## BeMg3SeTe3 in Amm2
DFT-PBEsol results
effective mass of electrons: 0.23 mₑ

## C4H4O2 in P-1, under 4 GPa pressure
r2SCAN+D3(BJ) results
calculated minimum direct energy gap: 4.022 eV

## L12 Ni3Fe in Pm-3m
DFT-r2SCAN results
magnetic moment: 1.3 μ_B/atom
experiment: saturation moment per atom = 1.2 μB (Cu3Au type, ordered, approximate)

## La2MnZnAs2S2 in P-4m2
PBEsol+DMFT results
largest persistent d-electron local moment in the paramagnet: 4.572 μB
largest instantaneous d-shell magnetic moment: 4.623 μB

## LaTaO4 in Pbca, (001) biaxial strain, ε = -2.4%
DFT-HSE06 results
calculated Eg: 4.2 eV

## Al in P6/mmm
DFT-r2SCAN results
ρ_calc: 2.728 g/cc
⟨dNN⟩: 2.667 Å
a: 4.556 Å
lattice constant c: 2.741 Å
average first-shell bond length around the Al site: 2.873 Å
experiment: Al (cubic, Fm-3m): density = 2.7 g/cm³ (293 K)

## Cs6TaNbTe8 in P-43m
DFT-HSE06 results
calculated Eg: 2.1 eV

## ordered Sn0.125Ge0.125Si0.75 in I-4
GFN1-xTB (tight binding) results
remark: doubtful: the gap is so narrow that the bands may be crossed or inverted
calculated Eg: 0.0 eV

## NpSbTe in P4/nmm
DFT-HSE06 results
electronic DOS in a window of about ±0.2 eV centered on the Fermi energy: 0.159 states/eV per atom
near-EF spin polarization: 41.84 %
largest single-site spin moment (m_max): 3.822 μB

## Ge2Pb7C3 in Cm
DFT-r2SCAN results
enthalpy of formation: 0.7 eV atom⁻¹

## NiIn4 in I4_1/a
DFT-PBEsol results
enthalpy of formation: -0.1 eV atom⁻¹

## C5H4Cl2OS2 in C2/c
r2SCAN+D3(BJ)-ATM results
mh* (harmonic average over directions): 1.560 mₑ

## Cs2La2OSe3 in P3m1
SevenNet-l3i5 (machine-learned potential) results
enthalpy of formation: -1.9 eV atom⁻¹

## KGeO2H in Cmcm
vdW-DF-cx results
V/N: 16 Å^3/atom

## Al4Bi3Sb in I4mm
MS-B86bl results
remark: doubtful: it relaxed to a cell whose proportions differ from the given one's by over 8%
electronic DOS in a window of about ±0.2 eV centered on the Fermi energy: 0.194 states/eV per atom

## V2NbGa2 in P4/mbm, -2.4% strain applied along the [110] axis
DFT-r2SCAN results
average Poisson strain: 0.723 %

## Al5P4Sb in R3m
DFT-HSE06 results
enthalpy of formation: -0.6 eV atom⁻¹

## AlB5N3P3 in Cm
PET-OMAD-S (machine-learned potential) results
arithmetic mean of the Voigt and Reuss shear moduli: 137.4 GPa
E_VRH: 327.6 GPa
Hill-averaged Poisson ratio: 0.192
longitudinal sound velocity vl (polycrystalline): 10.59 km/s
transverse elastic wave velocity in the polycrystal: 6.537 km/s
Debye temperature derived from elastic moduli: 1021 K

## Pd2InTe in P-6m2
r2SCAN+D3(BJ)-ATM+SOC results
electronic DOS in a window of about ±0.2 eV centered on the Fermi energy: 0.504 states/eV per atom
mean Fermi speed: 5.123 10⁵ m/s

## MnFe5CoGe in P2/m, (100) biaxial strain, ε = +1%
DFT-r2SCAN results
distance from manganese to the furthest atom in its first coordination sphere: 2.945 Å
(100) out-of-plane strain: -0.470 %

## Ni5GeSi in P4/mmm, (110) biaxial strain, ε = +2%
DFT-PBEsol results
V/N: 12 Å^3/atom

## K3BiAs6Se12 in P-3, +2% axial strain along [1-100] at fixed cross-section
DFT-r2SCAN results
remark: doubtful
mh* (harmonic average over directions): 1.444 mₑ

## Ni3Fe2Co in Amm2
DFT-PBEsol results
magnetic moment: 1.4 μ_B/atom

## CaTiF5 in C2/c
r2SCAN+D3(BJ) results
magnetic moment: 0.1 μ_B/atom

## BaMoSe3 in P63/mmc, at 1 GPa
MS1 results
electronic DOS in a window of about ±0.2 eV centered on the Fermi energy: 0.390 states/eV per atom
near-EF spin polarization: 65.21 %
largest single-site spin moment (m_max): 1.348 μB

## Bi2PbO5 in Cmc2_1, cell parameters taken from Bi2GeO5
DFT-HSE06 results
calculated Eg: 1.5 eV

## ordered Ta1.5Nb0.5Mo in I4/mmm
DFT-r2SCAN results
electronic DOS in a window of about ±0.4 eV centered on the Fermi energy: 0.971 states/eV per atom

## Mo4Fe in I4/m
PET-OMat-S (machine-learned potential) results
frequency of the lowest Γ-point optical mode (negative values denote imaginary frequencies): 144.7 cm^-1

## LiLa2AuO2Te2 in P-4m2
DFT-PBEsol results
remark: doubtful
low-frequency dielectric constant: 21

## C30H32N2O2 in P-1, under 2 GPa pressure
r2SCAN+D3(BJ) results
frequency of the lowest Γ-point optical mode (negative values denote imaginary frequencies): 54.01 cm^-1

## Mg3SnSi2O8 in C2/m, (100) biaxial strain, ε = +2%
DFT-PBEsol results
V/N: 12 Å^3/atom

## Sr2Bi2O2Se3 in C2/m, under 4 GPa pressure
DFT-HSE06 results
calculated minimum direct energy gap: 1.713 eV